m-zirconia, complex of substitutional fluorine on the oxygen site and substitutional gallium on the zirconium site, charge +1, spin 1/2, on the O site with 3 Zr at a mean 2.09 Å, about C1 symmetry, nucleus: Zr with 7 O at 2.03 to 2.30 Å, 2.3 Å from the atom with the most spin by HSE06 (remark: a lower, rearranged state exists; the isotropic part is numerically unsure by about 3 MHz; the isotropic part lacks core polarization) → isotropic ⁹¹Zr hyperfine coupling a 8.36 MHz